First-principles data

[the learned potential PET-OMATPES (at r2SCAN0's structures)] Ca15CuO16 in I-4m2: formation energy by a learned potential = -2.651 eV per atom, height above the mixture of other formulas by a learned potential = 470 meV per atom, pressure by a learned potential at DFT's cell = 2.2 GPa